r²SCAN gives nickel monoaluminide (Pm-3m) (biaxial tension, ε_xx = ε_yy, σ_zz = 0, z ⊥ (100)) a smallest elastic wave modulus when biaxially strained by 4% of 17.3 GPa and a smallest elastic wave modulus when biaxially strained by 6% of 11.5 GPa.

r²SCAN gives tungsten disilicide (I4/mmm) (C11b-type structure, fully relaxed shear deformation in the (013)[100] system) a minimum acoustic wave modulus ρv_min² (17.5% shear strain) of 50.9 GPa.

r²SCAN predicts that indium phosphide (F-43m) (uniaxial tension along [111] superimposed on a constant hydrostatic pressure of 8 GPa, other stress components relaxed, stress and strain relative to the hydrostatic state) has a stiffness of the softest long-wavelength acoustic mode at a tensile strain of 20% of 6.9 GPa.

r²SCAN predicts that calcium fluoride (Fm-3m) (CaF2-type, under pure shear stress on (111) along [11-2]) (remark: past the first instability in r2SCAN) has a minimum acoustic wave modulus ρv_min² (17.5% shear strain) of 11.0 GPa, a minimum acoustic wave modulus ρv_min² (21% shear strain) of 2.5 GPa and a minimum acoustic wave modulus ρv_min² (24.5% shear strain) of -9.3 GPa.

r²SCAN gives indium arsenide (F-43m) (under [110] uniaxial tensile stress) a stiffness of the softest long-wavelength acoustic mode at a tensile strain of 20% of 4.2 GPa.

r²SCAN predicts that rhodium (Fm-3m) (uniaxial tension along [100] superimposed on a constant hydrostatic tensile stress of 2 GPa, other stress components relaxed, stress and strain relative to the hydrostatic state) (remark: run without spin, though a magnetic state lies lower at the highest stress; past the first instability in r2SCAN) has a stiffness of the softest long-wavelength acoustic mode at a tensile strain of 12.5% of 59.5 GPa, a stiffness of the softest long-wavelength acoustic mode at a tensile strain of 15% of 31.2 GPa and a stiffness of the softest long-wavelength acoustic mode at a tensile strain of 22.5% of 13.2 GPa.

r²SCAN predicts that platinum (Fm-3m) (shear plane (111), shear direction [-1-12], remaining stresses zero) (remark: a lower, probably false magnetic state was set aside; past the first instability in r2SCAN) has a minimum acoustic wave modulus ρv_min² (7% shear strain) of -12.2 GPa and a minimum acoustic wave modulus ρv_min² (12.2% shear strain) of -22.5 GPa.

r²SCAN gives cobalt disilicide (Fm-3m) (fluorite-type structure, under a constant hydrostatic pressure of 4 GPa, in shear on (001) along [110], other stresses relaxed, stress and strain counted from the hydrostatic state) (remark: past the first instability in r2SCAN) a minimum acoustic wave modulus ρv_min² (14% shear strain) of 0.0 GPa.

r²SCAN predicts that gallium nitride (P6₃mc) (wurtzite phase, sheared on the (0001) plane in the [1-100] direction under 4 GPa constant confining pressure, remaining stresses relaxed, stress and strain measured from the hydrostatically compressed state) has a minimum acoustic wave modulus ρv_min² (31.5% shear strain) of 11.8 GPa.

r²SCAN gives silicon (Fd-3m) (biaxial tension, ε_xx = ε_yy, σ_zz = 0, z ⊥ (100)) a smallest elastic wave modulus when biaxially strained by 16% of 8.6 GPa.

r²SCAN gives ruthenium aluminide (Pm-3m) (under uniaxial strain perpendicular to (100), in-plane lattice parameters fixed) (remark: run without spin, though a magnetic state lies lower at the highest stress) a stiffness of the softest long-wavelength acoustic mode at a tensile strain of 12% of 63.1 GPa and a stiffness of the softest long-wavelength acoustic mode at a tensile strain of 15% of 54.6 GPa.

r²SCAN predicts that LiNbO3 (R3c) (LiNbO3-type structure, in tension along [2-1-10], other stresses relaxed) has a stiffness of the softest long-wavelength acoustic mode at a tensile strain of 7.5% of 19.9 GPa.

r²SCAN predicts that tungsten (Im-3m) (shear plane (112), shear direction [-1-11], isotropic tension held at 2 GPa, remaining stresses relaxed, with the hydrostatically expanded crystal as the stress and strain reference) has a minimum acoustic wave modulus ρv_min² (17.5% shear strain) of 4.8 GPa.

r²SCAN gives Cu (Fm-3m) (in shear on (111) along [11-2], other stresses relaxed) a minimum acoustic wave modulus ρv_min² (10.5% shear strain) of 12.9 GPa.

r²SCAN gives tantalum (Im-3m) (uniaxial tension along [111] superimposed on a constant hydrostatic pressure of 8 GPa, other stress components relaxed, stress and strain relative to the hydrostatic state) a stiffness of the softest long-wavelength acoustic mode at a tensile strain of 20% of 24.3 GPa.

r²SCAN predicts that molybdenum disilicide (I4/mmm) (C11b phase, under uniaxial compressive stress along [001]) has a minimum Christoffel stiffness over all directions and polarizations (12% strain in compression) of 141.6 GPa and a minimum Christoffel stiffness over all directions and polarizations (16% strain in compression) of 71.7 GPa.

r²SCAN gives alumina (R-3c) (corundum phase, relaxed shear deformation on the (01-12) plane in the [01-1-1] direction) a minimum acoustic wave modulus ρv_min² (24.5% shear strain) of 53.0 GPa.

r²SCAN predicts that iridium (Fm-3m) (relaxed (111)[11-2] shear, constant hydrostatic P = 4 GPa, stress and strain measured from the pressurized state) (remark: past the first instability in r2SCAN) has a minimum acoustic wave modulus ρv_min² (12.2% shear strain) of 61.3 GPa.

r²SCAN gives zinc oxide (P6₃mc) (WZ, (0001)[1-100] shear loading, other σ_ij = 0) a minimum acoustic wave modulus ρv_min² (31.5% shear strain) of 4.6 GPa.

r²SCAN gives silicon carbide (P6₃mc) (4H phase, sheared along [1-100] on (0001), remaining stresses zero) a minimum acoustic wave modulus ρv_min² (28% shear strain) of 30.2 GPa.

GGA-PBEsol predicts that cobalt (P6₃/mmc) (uniaxial tension along [2-1-10] superimposed on a constant hydrostatic pressure of 8 GPa, other stress components relaxed, stress and strain relative to the hydrostatic state) has a stiffness of the softest long-wavelength acoustic mode at a tensile strain of 7.5% of 23.7 GPa.

r²SCAN gives ruthenium (P6₃/mmc) (shear plane (0001), shear direction [1-100], remaining stresses zero) a minimum acoustic wave modulus ρv_min² (12.2% shear strain) of 27.0 GPa.

r²SCAN gives lithium tantalate (R3c) (LiNbO₃-type, (0001)[2-1-10] shear, other stress components relaxed) a minimum acoustic wave modulus ρv_min² (12.2% shear strain) of 18.6 GPa.

r²SCAN predicts that hafnium oxide (P2₁/c) (baddeleyite-type, a < b < c setting, β = 100°, fully relaxed uniaxial tension in the [010] direction) has a stiffness of the softest long-wavelength acoustic mode at a tensile strain of 10% of 51.3 GPa.